Computed values

r2SCAN on HSE06 geometries run on zinc-blende SiGe (F-43m), Fe on Si's site, an ordered alloy, charge 0, spin 2, about C3v symmetry, nucleus: Si with 4 Ge at 2.40 to 2.42 Å, 3.88 Å from the atom with the most spin, mean of 3 alike (remark: a mean over unlike nuclei or directions) finished: Voronoi spin population of the atom = 0.008 electrons
PBEsol on HSE06 geometries run on diamond cubic elemental silicon (No. 227), substitutional Ga paired with a Cr interstitial, charge 0, spin 5/2, about C3v symmetry, nucleus: Ga with 4 Si at 2.33 to 2.47 Å and 1 Cr at 2.51 Å, part of the defect, 2.51 Å from the atom with the most spin finished: Voronoi spin population of the atom = 0.087 electrons
HSE06 hybrid DFT run on ordered Hf0.5Zr0.5O2 (No. 7), Al incorporated on the Zr sublattice paired with Ti incorporated on the Hf sublattice, polar orthorhombic phase, Hf and Zr in alternate (001) planes, charge 0, spin 1/2, about C1 symmetry, nucleus: Ti with 7 O at 1.89 to 2.60 Å, part of the defect, 3.21 Å from the atom with the most spin (remark: a lower, rearranged state exists) finished: Voronoi spin population of the atom = -0.004 electrons, atomic d spin population ρd (PAW sphere) = -0.004 electrons
DD-PBE0 on HSE06 geometries run on alpha-Al2O3 (R-3c), Ag on Al's site, charge 0, spin 1, about C3 symmetry, nucleus: Al with 6 O at 1.82 to 1.99 Å, 3.25 Å from the atom with the most spin, mean of 3 alike finished: Voronoi spin population of the atom = 0.000 electrons
DD-PBE0 on HSE06 geometries run on cubic yttrium(III) oxide, Al incorporated on the Y sublattice, charge +2, spin 1, on the Y site with 6 O at a mean 2.28 Å, about C2 symmetry, nucleus: Y with 6 O at 2.22 to 2.43 Å, 2.24 Å from the atom with the most spin, mean of 2 alike finished: Voronoi spin population of the atom = -0.013 electrons
PBEsol on HSE06 geometries run on 3C-gallium(III) phosphide, Mn incorporated on the Ga sublattice, charge 0, spin 2, about C3v symmetry, nucleus: Mn with 4 P at 2.40 to 2.42 Å, part of the defect and with the most spin finished: Voronoi spin population of the atom = 3.952 electrons
HSE06 hybrid DFT run on disilicon dinitride oxide (No. 36), Sc incorporated on the Si sublattice, charge +1, spin 1, about C1 symmetry, nucleus: Si with 1 O at 1.61 Å and 3 N at 1.71 to 1.75 Å, 1.75 Å from the atom with the most spin finished: Voronoi spin population of the atom = -0.005 electrons, l = 0 projected spin population in the atom's PAW sphere = -0.003 electrons, p-orbital spin population in the atom's PAW sphere = -0.009 electrons, atomic d spin population ρd (PAW sphere) = 0.002 electrons
HSE06 hybrid DFT run on monoclinic hafnium dioxide, Y incorporated on the Hf sublattice paired with a Li interstitial, charge -1, spin 1/2, about C1 symmetry, nucleus: Y with 7 O at 2.16 to 2.33 Å, part of the defect, 3.51 Å from the atom with the most spin (remark: this charge is never the stable one) finished: Voronoi spin population of the atom = 0.000 electrons